{"compound": "Ba2CuAg3O4", "space_group": "C2/m", "system": "+2.4% biaxial strain in the (001) plane", "method": "r2SCANh", "theoretical energy gap [eV]": 2.63}
{"compound": "cubic Mn2 Pu1", "space_group": "#227", "method": "PBEsol+SOC", "mean density of states in a window of roughly ±0.2 eV centred on E_F [states/eV per atom]": 2.484}
{"compound": "trigonal Al4 Fe7 Ga1", "space_group": "#164", "method": "HISS", "mean density of states in a window of roughly ±0.4 eV centred on E_F [states/eV per atom]": 0.243, "spin polarization around the Fermi energy [%]": -28.99, "maximum local spin moment [Bohr magnetons]": 2.974}
{"compound": "Ba2ZnSeO6", "space_group": "Fm-3m", "method": "HSE06 hybrid DFT", "theoretical energy gap [eV]": 1.22}
{"compound": "SrCuTe2", "space_group": "Cmcm", "method": "vdW-DF-cx", "remark": "doubtful: it includes the strain energy of another functional's geometry", "E_f [eV/atom]": -0.72}
{"compound": "monoclinic C1 Ge6 Si5", "space_group": "#6", "system": "at 1.5 GPa", "method": "r2SCAN meta-GGA", "lattice parameter a [Å]": 6.568, "length of lattice vector b [Å]": 3.801, "unit-cell parameter c [Å]": 9.291, "volumetric mass density [g cm⁻³]": 4.212, "mean distance to the closest neighbouring atom [Å]": 2.231, "shortest C–X distance (X in the first shell) [Å]": 1.956}
{"compound": "cubic Ca1 Cr1 F6", "space_group": "#225", "method": "vdW-DF-C09", "net magnetic moment μ [Bohr magnetons per atom]": 0.25}
{"compound": "tetragonal Al4 Co5 Ni1 Ta2", "space_group": "#139", "method": "r2SCAN meta-GGA", "E_f [eV/atom]": -0.41}
{"compound": "tetragonal Cu2 Lu1 O2 Sc1 Se2", "space_group": "#99", "system": "-1.5% uniaxial strain along [110]", "method": "HSE06 hybrid DFT", "theoretical energy gap [eV]": 2.33}
{"compound": "SnGePb4", "space_group": "P-3m1", "method": "r2SCAN meta-GGA", "theoretical energy gap [eV]": 0.00}
{"compound": "ScGeBiTe4", "system": "sheet, +1.5% biaxial strain in its plane", "method": "r2SCAN meta-GGA", "theoretical direct gap E_g,dir [eV]": 0.996}
{"compound": "hexagonal Ge3 Hf5", "space_group": "#193", "system": "-1.5% biaxial strain in the (0001) plane, other dimensions held", "method": "r2SCAN meta-GGA", "mean density of states in a window of roughly ±0.4 eV centred on E_F [states/eV per atom]": 0.456, "strain energy [meV per atom]": 11.12, "average of the two in-plane principal stresses (tension taken as positive) [GPa]": -6.317}
{"compound": "rhombohedral Ga6 In1 Sb7", "space_group": "#146", "method": "HSEsol", "CBM effective mass [m₀]": 0.03}
{"compound": "monoclinic Rb2 Si3 Te5", "space_group": "#12", "method": "HISS", "theoretical energy gap [eV]": 0.36}
{"compound": "monoclinic Cd2 Pb3 V1 Zn1", "space_group": "#12", "system": "on the lattice of VZnCd2Ga3", "method": "HSE12", "net magnetic moment μ [Bohr magnetons per atom]": 0.37}
{"compound": "monoclinic Pt1 S6 Se2 Sn3", "space_group": "#5", "method": "SevenNet-l3i5 (machine-learned potential)", "E_f [eV/atom]": -0.35}
{"compound": "urea (CH4N2O)", "space_group": "#113", "method": "rVV10", "orientationally averaged effective hole mass (harmonic average) [m₀]": 4.743}
{"compound": "monoclinic C6H4BCl3N2Se", "space_group": "#12", "system": "at 3 GPa", "method": "HISS", "remark": "doubtful", "orientationally averaged effective hole mass (harmonic average) [m₀]": 1.623}
{"compound": "MoF6", "space_group": "Pnma", "system": "-0.75% uniaxial strain along [001]", "method": "GW (G₀W₀@r2SCAN)", "theoretical direct gap E_g,dir [eV]": 7.603}
{"compound": "trigonal Al4 Ga4 Se7 Te1", "space_group": "#156", "system": "+1.5% biaxial strain in the (0001) plane", "method": "PET-MAD-S 1.6+D3(BJ) (machine-learned potential)", "strain energy [meV per atom]": 3.969, "average of the two in-plane principal stresses (tension taken as positive) [GPa]": 1.639}
{"compound": "Zr3Co3Zn2Hg", "space_group": "Amm2", "system": "Pm order with 50% unlike pairs", "method": "DFT (PBEsol)", "net magnetic moment μ [Bohr magnetons per atom]": 0.04}
{"compound": "orthorhombic Al1 Cu2 Ga4 In1 La2", "space_group": "#25", "system": "on the lattice of La2Au2AlInGa4", "method": "DFT (PBEsol)", "Debye temperature derived from elastic moduli [K]": 299.0}
{"compound": "CaLi2SiTe4", "space_group": "I-42m", "method": "PET-OMat-S (machine-learned potential)", "elastic stiffness constant C44 [GPa]": 9.92, "Poisson's ratio (Hill)": 0.335, "polycrystalline P-wave velocity [km/s]": 2.999, "transverse elastic wave velocity in the polycrystal [km/s]": 1.492, "Debye temperature derived from elastic moduli [K]": 161.8}
{"compound": "tetragonal Ga2 Mg1 N4 Si1", "space_group": "#121", "method": "r2SCAN meta-GGA", "orientationally averaged effective hole mass (harmonic average) [m₀]": 0.971, "Voigt–Reuss–Hill shear modulus [GPa]": 111.8, "Young's modulus (Voigt–Reuss–Hill average) [GPa]": 281.5, "elastic stiffness constant C11 [GPa]": 300.9, "elastic stiffness constant C12 [GPa]": 135.9}
{"compound": "WNi5Al4", "space_group": "P4/mmm", "method": "DFT (PBEsol)", "elastic stiffness constant C33 [GPa]": 231.9, "elastic stiffness constant C44 [GPa]": 144.8, "Poisson's ratio (Hill)": 0.302, "polycrystalline P-wave velocity [km/s]": 6.179, "transverse elastic wave velocity in the polycrystal [km/s]": 3.291, "Debye temperature derived from elastic moduli [K]": 479.2}
{"compound": "trigonal Re2 S7 Se1 W2", "space_group": "#156", "system": "at 2 GPa", "method": "r2SCAN+D3(BJ)", "mean atomic volume [Å³/atom]": 17.5}
{"compound": "orthorhombic As5 B6 N1", "space_group": "#25", "method": "HSE06 hybrid DFT", "theoretical direct gap E_g,dir [eV]": 1.167}
{"compound": "orthorhombic Ba1 Ge2 Ni1", "space_group": "#63", "method": "DFT (PBEsol)", "volumetric mass density [g cm⁻³]": 6.750, "mean distance to the closest neighbouring atom [Å]": 2.626, "lattice parameter a [Å]": 4.554, "length of lattice vector b [Å]": 17.30, "unit-cell parameter c [Å]": 4.262, "avg. 1NN shell distance (Ge site) [Å]": 2.473}
{"compound": "Mg2Pt9Ni", "space_group": "P4/mmm", "method": "HSE06 hybrid DFT", "theoretical energy gap [eV]": 0.00}
{"compound": "Au5Sn", "space_group": "R32", "method": "DFT-LDA", "mean density of states in a window of roughly ±0.2 eV centred on E_F [states/eV per atom]": 0.284}
{"compound": "tetragonal Cd1 Hg2 Te4 Zn1", "space_group": "#115", "method": "HSE06 hybrid DFT", "incompressibility [GPa]": 42}
{"compound": "tetragonal ordered Sr0.2Ca0.8Ag", "space_group": "#123", "system": "-1% biaxial strain in the (001) plane", "method": "HSE06 hybrid DFT", "mean density of states in a window of roughly ±0.2 eV centred on E_F [states/eV per atom]": 0.609}